Simulation summary

Q: What does HISS give for MgTaCo2 (space group P4/mmm)?
A: The magnetic moment is 0.56 μB/atom.

Task: estimate the PET-OMat-S (machine-learned potential) result for MgZnIn (space group F-43m, #216) (on the lattice of MgAuIn).
Answer: lowest optical phonon at the zone centre (negative if imaginary) 127.7 cm⁻¹

Q: What does PBEsol give for Rb2NaLi3H6 (space group C2, #5)?
A: The mean electronic relative permittivity is 3.409 and the long-wavelength refractive index (mean over directions) is 1.846.

Q: What does r²SCAN give for HfV3P2 (space group I4mm, #107) (+1.5% biaxial strain in the (110) plane)?
A: The volume is 14.3 Å³/atom.

Task: estimate the BEEF-vdW result for Cs2GeCl5I (space group I4mm, #107) (-0.75% biaxial strain in the (110) plane).
Answer: volume 35.8 Å³/atom

Task: estimate the r²SCAN result for CaSe3 (space group Pc, #7).
Answer: hole mass (harmonic mean over directions) 0.335 m_e, shear modulus (Hill average) 16.88 GPa, Young's modulus (Hill average) 43.82 GPa, Poisson's ratio (Hill average) 0.298 and longitudinal speed of sound in a polycrystal 3.656 km/s

Task: estimate the PBEsol result for BaPt5 (space group P6/mmm).
Answer: volume 18.9 Å³/atom

Task: estimate the DD-RSH-CAM result for orthorhombic SiS2 (space group Ibam).
Answer: calculated band gap 5.14 eV

Task: estimate the PET-MAD-S 1.6 (machine-learned potential) result for YSc2InN (space group P4/mmm, #123).
Answer: shear modulus (Hill average) 66.43 GPa, Young's modulus (Hill average) 158.5 GPa, elastic constant C11 165.5 GPa, elastic constant C12 57.19 GPa, elastic constant C13 42.12 GPa and elastic constant C33 161.9 GPa

Task: estimate the PBEsol result for CsNaLi2Sn2S4 (space group Cm).
Answer: transverse speed of sound in a polycrystal 1.147 km/s and elastic Debye temperature 128.2 K

Task: estimate the rev-vdW-DF2 result for ZrSnPtS6 (space group P3m1, #156).
Answer: volume 21.2 Å³/atom

Task: estimate the PBEsol result for Hf2TaWC4 (space group I4/mmm, #139).
Answer: volume 11.3 Å³/atom

Q: What does HSE06 give for TiZn2Ge (space group P4/mmm, #123)?
A: The density of states within about 0.2 eV of the Fermi level is 0.231 states/eV per atom, the mean Fermi velocity is 8.005 10⁵ m/s, the shear modulus (Hill average) is 68.13 GPa, the Young's modulus (Hill average) is 170.3 GPa, the elastic constant C11 is 216.4 GPa and the elastic constant C12 is 75.35 GPa.

Task: estimate the r²SCAN result for Rb2KNa3F6 (space group C2) (remark: doubtful: the cell and its end members may not have kept one structure).
Answer: energy of mixing from RbNa2F3 and RbK2F3 in the Immm structure 16.59 meV/atom

Q: What does PET-OMAD-S (machine-learned potential) give for HgZnTe2 (space group P3m1, #156) (remark: without LO-TO splitting)?
A: The highest zone-center phonon is 182 cm-1.

Task: estimate the r²SCAN result for cubic Laves phase TiCr2 (-1.5% biaxial strain in the (001) plane).
Answer: lowest optical phonon at the zone centre (negative if imaginary) 234.6 cm⁻¹

Q: What does PBEsol give for WRu2Cu (space group P4/mmm, #123)?
A: The density is 13.73 g/cm³, the mean distance to the nearest neighbour is 2.623 Å, the lattice constant a is 2.755 Å, the lattice constant c is 7.160 Å and the mean distance from the Ru site to its 12 nearest neighbours is 2.683 Å.

Task: estimate the PET-OMAD-S (machine-learned potential) result for MgScNO (space group P4/mmm, #123).
Answer: elastic constant C44 150.1 GPa, Poisson's ratio (Hill average) 0.191, longitudinal speed of sound in a polycrystal 9.691 km/s, transverse speed of sound in a polycrystal 5.989 km/s and elastic Debye temperature 898.9 K

Q: What does r²SCAN give for Al4Ga (space group I4/m)?
A: The volume is 16.1 Å³/atom.

Q: What does PBEsol give for HfWB2 (space group Amm2, #38)?
A: The lowest optical phonon at the zone centre (negative if imaginary) is 165.6 cm⁻¹, the electron-phonon coupling constant λ is 0.201 and the electrons' mean free path at 300 K is 17.38 nm.

Q: What does rev-vdW-DF2 give for L12 tantalum trialuminide?
A: The formation energy is -0.15 eV/atom.
Measurements on TaAl3 (I4/mmm) find a formation enthalpy of -95.3 kJ/mol (298 K, Knudsen effusion mass spectrometry).

Q: What does LDA give for Ir2CuAl (space group P4mm, #99) (on the lattice of Ag2CuAl)?
A: The density of states within about 0.2 eV of the Fermi level is 0.930 states/eV per atom and the mean Fermi velocity is 3.028 10⁵ m/s.

Task: estimate the PBEsol result for chalcopyrite magnesium germanium arsenide.
Answer: volume 24.6 Å³/atom

Q: What does TM give for Al3B3As4Sb2 (space group P3m1, #156)?
A: The formation energy is 0.17 eV/atom.